Calculated properties

crystal & space group & system & functional & remark & result \\
\hline
c-In2O3 & - & Mo substituting for In paired with Si substituting for In, charge +2, C1 symmetry, atom: the defect's Si, with 4 O as neighbours & r²SCAN & - & largest wavenumber from the one-atom partial Hessian (rest of the lattice frozen) 583 cm-1; single-atom vibrational frequency along the axis of intermediate stiffness with all other atoms frozen 562 cm-1; Einstein wavenumber along the softest principal axis (all other atoms fixed) 508 cm-1 \\
wurtzite AlN & - & C substituting for N paired with Si substituting for Al, charge +1, Cs symmetry, atom: the defect's Si, with 3 N and 1 C as neighbours & r²SCAN & - & largest wavenumber from the one-atom partial Hessian (rest of the lattice frozen) 569 cm-1; single-atom vibrational frequency along the axis of intermediate stiffness with all other atoms frozen 537 cm-1; Einstein wavenumber along the softest principal axis (all other atoms fixed) 507 cm-1 \\
wurtzite GaN & P63mc & F substituting for N paired with Mn substituting for Ga, charge +2, Cs symmetry, atom: the defect's F, with 3 Ga and 1 Mn as neighbours & HSE06 at r²SCAN's lattice & - & largest wavenumber from the one-atom partial Hessian (rest of the lattice frozen) 241 cm-1 \\
bixbyite Sc2O3 & - & Al substituting for Sc paired with Zr substituting for Sc, charge 0, C1 symmetry, atom: the defect's Al, with 6 O as neighbours & r²SCAN & - & largest wavenumber from the one-atom partial Hessian (rest of the lattice frozen) 423 cm-1; single-atom vibrational frequency along the axis of intermediate stiffness with all other atoms frozen 369 cm-1; Einstein wavenumber along the softest principal axis (all other atoms fixed) 335 cm-1 \\
alpha-quartz SiO2 & P3221 & Al substituting for Si paired with the F interstitial, charge -1, C1 symmetry, atom: the defect's Al, with 4 O as neighbours & HSE06 at r²SCAN's lattice & - & largest wavenumber from the one-atom partial Hessian (rest of the lattice frozen) 619 cm-1 \\
α-quartz GeO2 & P3121 & vacancy of O next to interstitial H, charge -1, C2 symmetry, atom: the defect's H, with 1 O as neighbours & r²SCAN & the structure may be metastable in r2SCAN & largest wavenumber from the one-atom partial Hessian (rest of the lattice frozen) 3576 cm-1; single-atom vibrational frequency along the axis of intermediate stiffness with all other atoms frozen 1065 cm-1; Einstein wavenumber along the softest principal axis (all other atoms fixed) 401 cm-1 \\
2H-WSe2 & P63/mmc & Ta substituting for W paired with the H interstitial, 2H polytype, at the measured lattice, charge 0, C2v symmetry, atom: the defect's H, with 2 W and 1 Ta as neighbours & r²SCAN & - & largest wavenumber from the one-atom partial Hessian (rest of the lattice frozen) 1407 cm-1; single-atom vibrational frequency along the axis of intermediate stiffness with all other atoms frozen 1364 cm-1; Einstein wavenumber along the softest principal axis (all other atoms fixed) 814 cm-1 \\
3C-SiC & F-43m & C on Si's site next to interstitial H, 3C polytype, charge 0, C3v symmetry, atom: the defect's C, with 3 C and 1 H as neighbours & r²SCAN & - & largest wavenumber from the one-atom partial Hessian (rest of the lattice frozen) 766 cm-1; single-atom vibrational frequency along the axis of intermediate stiffness with all other atoms frozen 764 cm-1; Einstein wavenumber along the softest principal axis (all other atoms fixed) 503 cm-1 \\
Cu2O & Pn-3m & N on O's site next to a vacancy of O, charge -1, Cs but nearly C3v symmetry, atom: the defect's N, with 4 Cu as neighbours & r²SCAN & the structure may be metastable in r2SCAN & largest wavenumber from the one-atom partial Hessian (rest of the lattice frozen) 661 cm-1; single-atom vibrational frequency along the axis of intermediate stiffness with all other atoms frozen 644 cm-1; Einstein wavenumber along the softest principal axis (all other atoms fixed) 633 cm-1 \\
monoclinic ZrO2 & P21/c & C on O's site next to Ca on Zr's site, charge -1, at a 3-fold site of O, C1 symmetry, atom: the defect's C, with 1 O and 2 Zr as neighbours & r²SCAN & - & largest wavenumber from the one-atom partial Hessian (rest of the lattice frozen) 800 cm-1; single-atom vibrational frequency along the axis of intermediate stiffness with all other atoms frozen 532 cm-1; Einstein wavenumber along the softest principal axis (all other atoms fixed) 370 cm-1 \\
h-BN & - & C substituting for B paired with a N-on-B antisite, at the measured lattice, charge -1, C1 symmetry, atom: the defect's C, with 3 N as neighbours & r²SCAN & the structure may be metastable in r2SCAN & largest wavenumber from the one-atom partial Hessian (rest of the lattice frozen) 1292 cm-1; single-atom vibrational frequency along the axis of intermediate stiffness with all other atoms frozen 1044 cm-1; Einstein wavenumber along the softest principal axis (all other atoms fixed) 638 cm-1 \\